{"formula": "RhLi2Si", "sg": "F-43m", "xc": "DFT-r2SCAN", "ρ_calc [g/cm3]": 4.94, "decomposition energy ΔEd (compound minus competing phases) [meV atom⁻¹]": 75, "cohesive energy Ec [eV/atom]": 3.87, "DOS(EF) [per eV per atom]": 0.37}
{"formula": "AlInCdTe4", "sg": "I-4", "xc": "r2SCAN+rVV10", "maximum eigenvalue of the hole effective-mass tensor [mₑ]": 0.67, "vertical energy spacing from the valence band edge to the next band below [eV]": 0.00, "minimum energy separation to the next conduction band for states near the CBM [eV]": 0.37, "minimum splitting between the top two valence bands near the VBM [eV]": 0.00, "magnitude of the exchange splitting of the conduction band edge [eV]": 0.00, "energy separation between the VBM and the opposite-spin valence band edge [eV]": 0.00}
{"formula": "Zr2Ba3Te2S5", "sg": "I4/mmm", "xc": "r2SCAN+rVV10", "min. optical phonon freq. [cm⁻¹]": 35, "highest Γ-point phonon frequency including LO–TO splitting [cm⁻¹]": 411}
{"formula": "BiNbO4", "sg": "C2/c", "xc": "DFT-r2SCAN", "me* [mₑ]": 1.40}
{"formula": "Cr2SeCl2", "sg": "P6_3/mmc", "xc": "DFT-HSE06", "computed band gap [eV]": 0.0}
{"formula": "MgNaAs", "sg": "P4/nmm", "xc": "r2SCAN+rVV10 with independent particles and r2SCAN+rVV10's gap", "IPA optical dielectric constant": 7.32, "spread in the absorption edge across light polarizations [eV]": 0.44}
{"formula": "Li4PdHg2Cd", "sg": "R3m", "xc": "DFT-r2SCAN", "V/N [Å3/atom]": 17}
{"formula": "Li2LaCd", "sg": "Fm-3m", "xc": "DFT-r2SCAN", "computed band gap [eV]": 0.0}